{"compound": "Mg2ScO5B", "space_group": "Pbam, orthorhombic", "method": "r2SCAN", "bulk modulus B_0 [GPa]": 158}
{"compound": "Mg2CaAs2", "space_group": "P-3m1, trigonal", "method": "r2SCAN", "bulk modulus B_0 [GPa]": 55}
{"compound": "Ni2Mg3", "space_group": "P42/mnm, tetragonal", "method": "r2SCAN", "bulk modulus B_0 [GPa]": 76}
{"compound": "Mo2Ti7C6Sb2", "space_group": "C2/m, monoclinic", "method": "r2SCAN", "bulk modulus B_0 [GPa]": 164}
{"compound": "InMg6LiO8", "space_group": "I4/mmm, tetragonal", "method": "r2SCAN+rVV10", "bulk modulus B_0 [GPa]": 163}
{"compound": "AlFeTa", "space_group": "Imma, orthorhombic", "method": "r2SCAN", "bulk modulus B_0 [GPa]": 181}
{"compound": "Th2SrN3", "space_group": "P-3m1, trigonal", "method": "r2SCAN", "bulk modulus B_0 [GPa]": 139}
{"compound": "Zr2TlAsSe2", "space_group": "R3m, rhombohedral", "method": "r2SCAN+rVV10", "bulk modulus B_0 [GPa]": 67}
{"compound": "WLuO5", "space_group": "C2/c, monoclinic", "method": "r2SCAN+U", "bulk modulus B_0 [GPa]": 23}
{"compound": "ReOs3Ir3", "space_group": "P63/m", "method": "r2SCAN", "bulk modulus B_0 [GPa]": 407}
{"compound": "Pd2Zr3LiN", "space_group": "Pmma, orthorhombic", "method": "r2SCAN", "bulk modulus B_0 [GPa]": 111}
{"compound": "Mg2ZnBeTe4", "space_group": "Pmn21", "method": "r2SCAN+rVV10", "bulk modulus B_0 [GPa]": 46}
{"compound": "Hf2CaSrO6", "space_group": "Pmc21, orthorhombic", "method": "r2SCAN+rVV10", "bulk modulus B_0 [GPa]": 171}
{"compound": "Al2GeS2", "space_group": "P-3m1, trigonal", "method": "r2SCAN+D4", "bulk modulus B_0 [GPa]": 36}
{"compound": "Ni3Mo4O15", "space_group": "P-1", "method": "r2SCAN+U+rVV10", "bulk modulus B_0 [GPa]": 116}
{"compound": "In3Pd", "space_group": "I-4, tetragonal", "method": "r2SCAN", "bulk modulus B_0 [GPa]": 74}
{"compound": "IrZrSi", "space_group": "Pnma, orthorhombic", "method": "r2SCAN", "bulk modulus B_0 [GPa]": 215}
{"compound": "CuPt2O3", "space_group": "P2/m", "method": "r2SCAN", "bulk modulus B_0 [GPa]": 190}
{"compound": "Hf4TaN5", "space_group": "I4/m", "method": "r2SCAN", "bulk modulus B_0 [GPa]": 293}
{"compound": "InSm3S6", "space_group": "Pnnm, orthorhombic", "method": "r2SCAN", "bulk modulus B_0 [GPa]": 85}
{"compound": "Cu2La4O", "space_group": "I4/mmm, tetragonal", "method": "r2SCAN+rVV10", "bulk modulus B_0 [GPa]": 66}
{"compound": "Ni26Bi15S16", "space_group": "P1", "method": "r2SCAN+rVV10", "bulk modulus B_0 [GPa]": 71}
{"compound": "OsRu", "space_group": "Pmma, orthorhombic", "method": "PBEsol", "bulk modulus B_0 [GPa]": 392}
{"compound": "MoTaZr4C2N2", "space_group": "Pmma, orthorhombic", "method": "r2SCAN", "bulk modulus B_0 [GPa]": 236}
{"compound": "TaSrCs2O3F3", "space_group": "R3m, rhombohedral", "method": "r2SCAN", "bulk modulus B_0 [GPa]": 66}
{"compound": "Pd10NiBi5Te7", "space_group": "P3m1, trigonal", "method": "r2SCAN", "bulk modulus B_0 [GPa]": 80}
{"compound": "CsPaO3", "space_group": "Fd-3m", "method": "r2SCAN", "bulk modulus B_0 [GPa]": 96}
{"compound": "Sc3As2S", "space_group": "Immm", "method": "r2SCAN", "bulk modulus B_0 [GPa]": 95}
{"compound": "Zn6HgO7", "space_group": "C2, monoclinic", "method": "r2SCAN+rVV10", "bulk modulus B_0 [GPa]": 118}
{"compound": "MnCr2C2", "space_group": "Pnma, orthorhombic", "method": "r2SCAN", "bulk modulus B_0 [GPa]": 208}
{"compound": "Be2SnGeP4", "space_group": "I-4", "method": "r2SCAN", "bulk modulus B_0 [GPa]": 84}
{"compound": "TaHfB4", "space_group": "R3m, rhombohedral", "method": "r2SCAN", "bulk modulus B_0 [GPa]": 278}